Simulation summary

- Rh1 Ta1 [Pmma, #51]: r²SCAN mean atomic volume 15.7 Å3/atom
- Mo1 Nb2 O8 [Cmm2, #35]: DD-RSH-CAM calculated E_g 3.23 eV
- Ca1 La2 O6 Rh1 [R-3, #148], biaxial ε_∥ = -2.25%, (0001) plane: OFR2 (remark: doubtful: the average over energy may be far from the value at the Fermi level itself, and can even change the other way) density of states within about 0.2 eV of the Fermi energy 0.519 states/eV per atom
- Mn1 O8 Sc2 Te1 [Cmmm, #65], AFM, alternating (010) planes: r²SCAN maximum local spin moment 2.871 μ_B, median ħω of optical transitions 6.454 eV, E − E_FM (FM-initialized reference) -2.23 meV per Mn atom
- MnFe [P-3m1]: PBEsol+DMFT largest long-lived d-shell local moment in the paramagnetic state 0.425 μ_B, largest instantaneous d-electron local moment 2.107 μ_B, quasi-particle mass in units of the bare band mass 1.537
- Ca1 Cu1 Fe1 Ge2 [I-4m2, #119]: r²SCAN (remark: not the ground state; doubtful) mean atomic volume 17.4 Å3/atom
- La1 Si2 [I4_1/amd, #141], lattice fixed to that of CmSi2: PBEsol+SOC density of states within about 0.2 eV of the Fermi energy 0.526 states/eV per atom
- ordered In0.5Al0.5P0.25As0.75 [Cmm2, #35], biaxial ε_∥ = -1.5%, (001) plane: MACE-MPA-0 (machine-learned potential) elastic strain energy 2.638 meV per atom, mean in-plane normal stress in the tension-positive convention -1.135 GPa
- Li1 Se2 Ta1 [P6_3/mmc, #194], lattice parameters set to LiTaS2 values: GGA-PBEsol calculated E_g 0.65 eV
- Ba1 Cu2 In1 S1 Se3 [Cm, #8]: r²SCAN mean atomic volume 24.6 Å3/atom
- Lu3BiO6 [R-3]: r²SCAN formation energy -3.15 eV/atom
- As1 Ge1 P1 Sn1 Zn1 [P1, #1]: SOGGA formation energy -0.03 eV/atom